First-principles data

crystal & system & functional & remark & result \\
\hline
a-In–Ga–Zn–O with cation ratio In:Ga:Zn = 1:1:2 & H atom (neighbours Zn at 1.70 Å (which has 3 O), Zn at 1.86 Å (4 O); nearest O at 2.51 and 2.54 Å; H at 2.27 Å) with the most spin in its sphere at an O vacancy holding two H (charge +1; as two H on metals; the missing O was bonded to 1 Ga and 2 Zn; nearest metals Ga at 1.9 Å, Zn at 2.0 Å, Zn at 2.2 Å, Zn at 3.2 Å and Ga at 3.3 Å) & LAK on r2SCAN geometries & a learned potential made the glass; the structure isn't a minimum in HSE06; this form is never the stable one in HSE06 & net s spin on the atom (in its PAW sphere) 0.168 electrons \\
amorphous InGaZnO4 (cooled at 3 K/ps) & Ga atom (neighbours O at 1.81, 1.82, 1.83 and 1.87 Å; nearest metal In at 2.97 Å; 3.51 Å from the defect) at interstitial H (charge 0; as H on metal; nearest metals Zn at 1.7 Å, Ga at 2.1 Å, Zn at 2.8 Å, Ga at 3.2 Å and In at 3.4 Å) & r²SCAN & a learned potential made the glass; this form is never the stable one in HSE06 & net s spin on the atom (in its PAW sphere) -0.001 electrons; net p spin on the atom (in its PAW sphere) 0.001 electrons; net d spin on the atom (in its PAW sphere) 0.002 electrons \\
amorphous-phase Ga$_2$O$_3$ & Ga atom (neighbours O at 1.79, 1.81, 1.81 and 1.97 Å; nearest metal Ga at 2.84 Å; 2.7 Å from the defect) at interstitial H (charge 0; as unbonded H; nearest metals Ga at 2.4 Å, Ga at 2.7 Å, Ga at 2.8 Å, Ga at 2.9 Å and Ga at 3.0 Å) & LAK on r2SCAN geometries & a learned potential made the glass; this form is never the stable one in HSE06 & net s spin on the atom (in its PAW sphere) -0.001 electrons; net p spin on the atom (in its PAW sphere) -0.003 electrons; net d spin on the atom (in its PAW sphere) 0.000 electrons \\
a-In–Ga–Zn–O with cation ratio In:Ga:Zn = 1:1:4 & O atom (neighbours Ga at 1.85 Å (which has 3 O), Ga at 1.86 Å (4 O), Zn at 2.01 Å (4 O); 3.22 Å from the defect) at an O vacancy holding one H (charge 0; as H on metal; the missing O was bonded to 1 Ga and 2 Zn; nearest metals Ga at 1.8 Å, Zn at 1.9 Å, Zn at 2.1 Å, Zn at 3.2 Å and Zn at 3.2 Å) & LAK on r2SCAN geometries & a learned potential made the glass; this form is never the stable one in HSE06 & net s spin on the atom (in its PAW sphere) 0.005 electrons; net p spin on the atom (in its PAW sphere) 0.074 electrons \\